1. bare (110) face of Cu, recoil ejection of Cu from the surface, kick along the outward normal to the Cu atom, which has 11 Cu-Cu bonds to the surface and lies 1.14 Å below the highest atom, 0.72 nm² cell at 0 K, one trajectory after a recoil of 5.978 eV: r²SCAN molecular dynamics magnetic moment within the Cu's atomic spheres (at 98.04 fs) 0.00 μB, magnetic moment within the Cu's atomic spheres (at 120.01 fs) 0.00 μB, magnetic moment within the Cu's atomic spheres (at 147.49 fs) 0.00 μB, magnetic moment within the Cu's atomic spheres (at 175.93 fs) 0.24 μB, magnetic moment within the Cu's atomic spheres (at 217.78 fs) 0.29 μB